Ti4O5 (I4/m), +3% [001] uniaxial strain by HSE12s -> computed bandgap 0.00 eV
Mn2Fe3Ni2 (I4mm), (110) biaxial strain, ε∥ = -3%, ε⊥ = 0 by HSE06 -> computed bandgap 0.00 eV
Sn5Se7 (P-3m1), fixed Sn5Te7 cell by r2SCAN -> computed bandgap 0.00 eV
TiPtSi (Pnma) by optPBE-vdW -> computed bandgap 0.00 eV
Co4Ga3Ge (P4/mmm), under 10 GPa by HSE06 -> computed bandgap 0.00 eV
La4Pt2Pd2As3P (C2), -1% biaxial strain parallel to (001) by HSE06 -> computed bandgap 0.00 eV
C2H10N2O5 (P2_12_12), under 2 GPa by LDA -> computed bandgap 3.23 eV
Sc3AsOS2 (C2/m) by HSE06 -> computed bandgap 0.62 eV
SbB2NAs2 (Imm2), under 2 GPa by HSE06+D3(BJ) -> computed bandgap 0.00 eV
Pd5AuCu8 (Amm2) by AM05 -> computed bandgap 0.00 eV
Nb15Co (Cmmm) by LDA -> computed bandgap 0.00 eV
UNI, sheet by HSE06 (remark: doubtful) -> computed bandgap 0.69 eV
Ca2Sr2SiGe (P-4m2), at 3 GPa by LDA -> computed bandgap 0.47 eV
VCrB2 (Amm2), +2.25% biaxial strain parallel to (001) by r2SCAN -> computed bandgap 0.00 eV
Cd5OTe4 (I-4m2), under 1 GPa by r2SCAN -> computed bandgap 0.90 eV
Co2Rh4Ni5 (P-1) by HSE06 -> computed bandgap 0.00 eV